1. surface-hydroxylated (0001) α-Al2O3 (areal density of bridging OH = 15.3 nm⁻²), Al atom (bonded to O and 2 C, and to O of the surface) of intact adsorbed AlMe2(OiPr), coverage 0.73 per nm²: r2SCAN on r2SCAN+rVV10 geometries ground-state q_Bader(Al) 2.37 e, QTAIM charge of Al in the presence of the core hole, including the hole's charge 2.59 e, extra electrons in the adsorbate's Bader volumes with the core hole relative to the ground state (overestimate of charge transfer) 0.16